DFT results

At the HSE06 level, TiHfCN (I-4m2, #119) shows a formation energy from the elements of -1.43 eV per atom.
At the r²SCAN+rVV10 level, vanadium iron aluminum silicide (VFe4AlSi2) (R-3m, #166) (-0.75% biaxial strain in the (10-10) plane) shows an atomic volume of 10.5 Å³/atom.